First-principles data

* bare Ge(100) p(2×2) surface with tilted dimers, Cl atom (in Cl3Zr; bonded to Zr; one of 2 alike) of the adsorbed product of the step ZrCl4 → ZrCl3* + Cl*, coverage 0.78 per nm²: r2SCAN+rVV10 (remark: the product may have lower forms) r(Cl-Zr) 2.34 Å, Δz above the uppermost heavy atom of the adsorbate-free surface 3.7 Å